* O3-NaVS2: r2SCAN magnetic moment per atom 0.50 μB per atom
* CdNpO4 (Cmmm): r2SCAN magnetic moment per atom 0.00 μB per atom
* Sr2CaBiO6 (#12): r2SCAN magnetic moment per atom 0.10 μB per atom
* CrFeIr (P-6m2): r2SCAN magnetic moment per atom 0.00 μB per atom
* Ti4NbIr (#12): r2SCAN magnetic moment per atom 0.00 μB per atom
* ZnFe(CO3)2 (P-1): r2SCAN+U magnetic moment per atom 0.00 μB per atom
* TaVTe3 (C2/m): r2SCAN+rVV10 magnetic moment per atom 0.00 μB per atom
* Ni2Pt8Au (#12): r2SCAN magnetic moment per atom 0.37 μB per atom